Computed values

compound & system & functional & remark & gallium-71 quadrupolar coupling C_Q [MHz] \\
\hline
low-density a-InGaZnO4 model with ρ = 5.24 g·cm⁻³ & Ga atom (bonded to 4 O at 1.81 to 1.94 Å), quenched structure 7, no defects & HSE06 on r2SCAN geometries & such values missed their lab check; a learned potential made the glass; the sign means little, as η is near 1 & 24.0 \\